Computed values

| crystal | space group | system | theory | remark | quadrupole coupling constant eQV_zz/h for titanium-47 [MHz] |
|---|---|---|---|---|---|
| monoclinic hafnium(IV) oxide | - | nearest-neighbor Ti_Hf–Si_Hf pair, charge -1, spin 1/2, about C1 symmetry, nucleus: Ti with 7 O at 2.01 to 2.33 Å and 1 Si at 2.83 Å, part of the defect and with the most spin | DD-PBE0 on HSE06 geometries | not checked against measurements | -48.9 |
| tetragonal strontium titanium trioxide | I4/mcm | Au_Ti center, charge 0, spin 1/2, about C1 symmetry, nucleus: Ti with 6 O at 1.83 to 2.02 Å, 3.95 Å from the atom with the most spin | PBEsol on HSE06 geometries | not checked against measurements; this charge is never the stable one; some of the distortion may be the host's own | -18.1 |
| rutile titanium(IV) oxide | P4₂/mnm | Ag_Ti center, charge 0, spin 1/2, about D2h symmetry, nucleus: Ti with 6 O at 1.92 to 2.02 Å, 2.97 Å from the atom with the most spin, mean of 2 alike | r2SCAN on HSE06 geometries | not checked against measurements; this charge is never the stable one | -23.2 |